compound & space group & system & functional & result \\
\hline
ScCuAl4 & I4/mmm & - & r²SCAN & ρ$_{el}$-ph (T = 300 K, lowest-resistivity direction) 11.70 μΩ·cm; maximum-to-minimum directional resistivity ratio 3.15; r2SCAN electron-phonon resistivity at 77 K in the Ziman approximation 1.72 μΩ·cm; temperature coefficient of resistivity (TCR) due to electron-phonon scattering at 300 K, calculated with r2SCAN 0.391 % per K; τ$_{Drude}$ (300 K, r2SCAN) 17.4 fs; Drude plasma frequency calculated with r2SCAN 4.31 eV \\
Sn5Sb6 & R-3m & - & GGA-PBEsol & ρ$_{el}$-ph (T = 300 K, lowest-resistivity direction) 15.08 μΩ·cm; maximum-to-minimum directional resistivity ratio 1.49; resistivity due to phonon scattering at 77 K, calculated with Ziman's formula 3.48 μΩ·cm; temperature coefficient of the phonon-limited resistivity at 300 K 0.345 % per K; τ$_{Drude}$(300 K) 7.9 fs; ħω_p (PBEsol) 6.05 eV \\
C$_{3}$In$_{2}$Ti$_{5}$ & R$\bar{3}$m & - & GGA-PBEsol & ρ$_{el}$-ph (T = 300 K, lowest-resistivity direction) 9.65 μΩ·cm; maximum-to-minimum directional resistivity ratio 6.81; resistivity due to phonon scattering at 77 K, calculated with Ziman's formula 1.18 μΩ·cm; temperature coefficient of the phonon-limited resistivity at 300 K 0.439 % per K; τ$_{Drude}$(300 K) 32.4 fs; ħω_p (PBEsol) 3.35 eV \\
CoNi$_{2}$Si$_{6}$ & Immm & - & GGA-PBEsol & ρ$_{el}$-ph (T = 300 K, lowest-resistivity direction) 6.74 μΩ·cm; maximum-to-minimum directional resistivity ratio 1.02; resistivity due to phonon scattering at 77 K, calculated with Ziman's formula 0.64 μΩ·cm; temperature coefficient of the phonon-limited resistivity at 300 K 0.417 % per K; τ$_{Drude}$(300 K) 27.6 fs; ħω_p (PBEsol) 5.11 eV \\
Co$_{4}$Fe$_{3}$Si & Im$\bar{3}$m & - & GGA-PBEsol & ρ$_{el}$-ph (T = 300 K, lowest-resistivity direction) 9.48 μΩ·cm; average phonon-limited current spin polarization 74 %; magnitude of the mean spin polarization P of the phonon-limited conductivity 74 %; max. current spin polarization P$_{max}$ over all directions (e–ph scattering only) 74 % \\
Ca$_{2}$NNa$_{2}$ & P$\bar{3}$m1 & spin-orbit: if heavy & r²SCAN & ρ$_{el}$-ph (T = 300 K, lowest-resistivity direction) 4.36 μΩ·cm; maximum-to-minimum directional resistivity ratio 36.75; phonon-limited resistivity at 77 K from the Ziman formula (r2SCAN, including any spin-orbit correction) 1.04 μΩ·cm; r2SCAN phonon-limited temperature coefficient of resistivity α at 300 K with any correction for spin-orbit coupling 0.369 % per K; Drude momentum relaxation time of electrons at 300 K in r2SCAN, with any spin-orbit coupling correction included 44.9 fs; plasma frequency (r2SCAN, with any SOC correction) 4.11 eV \\
GeRh$_{8}$Si$_{2}$Zn & Pm & - & GGA-PBEsol & ρ$_{el}$-ph (T = 300 K, lowest-resistivity direction) 43.94 μΩ·cm; maximum-to-minimum directional resistivity ratio 1.32; resistivity due to phonon scattering at 77 K, calculated with Ziman's formula 7.32 μΩ·cm; temperature coefficient of the phonon-limited resistivity at 300 K 0.366 % per K; τ$_{Drude}$(300 K) 13.5 fs; ħω_p (PBEsol) 2.73 eV \\
MgZr3N4 & I4/mmm & spin-orbit: if heavy & r²SCAN & ρ$_{el}$-ph (T = 300 K, lowest-resistivity direction) 17.32 μΩ·cm; maximum-to-minimum directional resistivity ratio 2.04; phonon-limited resistivity at 77 K from the Ziman formula (r2SCAN, including any spin-orbit correction) 1.63 μΩ·cm; r2SCAN phonon-limited temperature coefficient of resistivity α at 300 K with any correction for spin-orbit coupling 0.446 % per K; Drude momentum relaxation time of electrons at 300 K in r2SCAN, with any spin-orbit coupling correction included 6.8 fs; plasma frequency (r2SCAN, with any SOC correction) 5.86 eV \\